Q: What does DFT-HSE06 give for hexagonal Sc₅Sb₃S (P6₃/mcm)?
A: The mean density of states in a window of roughly ±0.4 eV centred on EF is 0.524 states/eV per atom, the polycrystalline shear modulus in the Voigt-Reuss-Hill approximation is 56.59 GPa, the polycrystalline Young's modulus (Hill) is 139.8 GPa, the C11 is 187.1 GPa, the C12 is 63.38 GPa and the C13 is 39.98 GPa.

Q: What does optB88-vdW give for a neutral missing Si atom (VSi) (site 1 of 4) in orthorhombic HfTiSi₄ (Pmma) (48 atoms/cell)?
A: The mean density of states in a window of roughly ±0.4 eV centred on EF is 0.258 states/eV per atom.

Task: estimate the DFT-PBEsol result for a neutral Co-on-Al antisite in Co4PtNiAl2 (C2/m) (32-atom cell).
Answer: mean density of states in a window of roughly ±0.4 eV centred on EF 1.114 states/eV per atom, degree of spin polarisation around EF -54.32 %, net spin magnetization integrated over the cell 25.29 μB and highest spin moment of any atom 1.586 μB

Q: What does HISS give for a Co substitutional on Pt (CoPt) in hexagonal PtAu₃ (P6̄m2) (1 in every 9 substituted) (remark: doubtful)?
A: The mean density of states in a window of roughly ±0.4 eV centred on EF is 0.329 states/eV per atom.

Task: estimate the DFT-r2SCAN result for a neutral missing Al atom (VAl) (next to 2 Ag, 8 Al and 2 Cu) in tetragonal TiAgCuAl₉ (P4mm) (24 atoms/cell).
Answer: mean density of states in a window of roughly ±0.4 eV centred on EF 0.394 states/eV per atom

Q: What does DFT-PBEsol give for a Zn substitutional on Ga (ZnGa) (site 2 of 3) in orthorhombic La₂NiGa₈ (Cmmm) (1 in every 24 substituted)?
A: The mean density of states in a window of roughly ±0.4 eV centred on EF is 0.413 states/eV per atom.

Q: What does DFT-HSE06 give for orthorhombic LiPtPd₂ (Cmmm)?
A: The mean density of states in a window of roughly ±0.4 eV centred on EF is 0.555 states/eV per atom.

Q: What does DFT-HSE06 give for an In substitutional on Sn (InSn) (site 6 of 6) in triclinic Sn₆CGe₅ (P1) (1 in every 12 substituted)?
A: The mean density of states in a window of roughly ±0.4 eV centred on EF is 0.127 states/eV per atom.

Q: What does DFT-HSE06 give for SrCaGa4 (F-43m)?
A: The mean density of states in a window of roughly ±0.4 eV centred on EF is 0.395 states/eV per atom.

Q: What does r2SCAN+SOC give for ScHf2Zn3 (P4/mmm)?
A: The mean density of states in a window of roughly ±0.4 eV centred on EF is 0.609 states/eV per atom.

Task: estimate the r2SCAN+SOC result for Pt2PdAu9 (P4/mmm).
Answer: mean density of states in a window of roughly ±0.4 eV centred on EF 0.414 states/eV per atom

Task: estimate the r2SCAN+rVV10 result for a Cd substitutional on Pt (CdPt) in 1T-PtSe₂ (P3̄m1) (1 in every 9 substituted).
Answer: mean density of states in a window of roughly ±0.4 eV centred on EF 0.246 states/eV per atom